1. Ti vacancy in a stack of monoclinic HfO2(010) between TiN(001) electrodes with 7.5 more O per nm², in the interfacial atomic layer of the electrode at interface 1, 5 N and 1 O nearest neighbours, areal density 9.4×10¹³ cm⁻²: HSE (remark: one site in one model; includes another atom's leaving its site; includes a wider rearrangement of the stack; another form of the defect shifts it differently; only its sign was checked against measurements) shift in electron barrier height (positive if the EWF increases) -0.15 eV
2. substitutional Ti at the Ta site in an amorphous Ta2O5 stack between TiN(001) electrodes with 5.2 extra O/nm², at interface 1, 2.6 Å away from the last atomic plane of the electrode, bonded to 1×N and 6×O, 8.6×10¹³ cm⁻²: r²SCAN (remark: one site in one model; only its sign was checked against measurements) shift in electron barrier height (positive if the EWF increases) 0.16 eV